* pristine Cu(111), ordered monolayer of the phosphonic acid C12H27O3P (R-PO(OH)2 → RPO3* + H2, R = dodecyl): optB88-vdW on rev-vdW-DF2 geometries (remark: not checked against measurements; a small difference, which magnifies errors; at one density or more, includes a rearrangement of the surface; at one density or more, without spin, though the layer may be magnetic) reaction energy per added molecule (on going from 4.55 to 5.21 per nm², negative if favourable) 0.8 eV
* 3C-SiC, Be substituting for Si, charge -1, 1 unpaired electron, no free-carrier scattering, 1e20 defects/cm³: HSE06 (partly with r2SCAN force constants) + T-matrix and Boltzmann transport (remark: the same calculation in r2SCAN missed its lab check on dopants that give free carriers; the defect's scattering is probably a little low; leaves out scattering by the defect's spin or reorientation; may not be converged in the phonon mesh; from a small supercell, whose images affect the defect strongly) lattice thermal conductivity at 200 K 446 W/(m K), lattice thermal conductivity at 400 K 230 W/(m K), lattice thermal conductivity at 600 K 159 W/(m K)
* hydroxylated α-Al₂O₃(0001) termination with 15.3 μ-OH/nm², O atom (in C9H21O3Ti; bonded to C and Ti; accepting an H bond from O; one of 3 alike) of the adsorbed product of the step O-H* + Ti(OiPr)4 → O-Ti(OiPr)3* + iPrOH, coverage 0.73 per nm²: r2SCAN on r2SCAN+rVV10 geometries (remark: the product may have lower forms) Bader charge of O (ground state) -1.18 e, Bader charge of O (with the core hole, counting its charge) -0.71 e, adsorbate's gain of Bader electrons with the core hole (which overstates the charge transfer) 0.20, range of the initial-state O 1s shifts over the like atoms (highest less lowest) 0.28 eV
* CH₃CH₂CH₂(ads) → CH₃CHCH₂(ads) + H(ads) on Si-terminated TaSi₂(101̄2): optB88-vdW//rev-vdW-DF2 (remark: not checked against measurements) reaction energy (each species adsorbed separately) 0.31 eV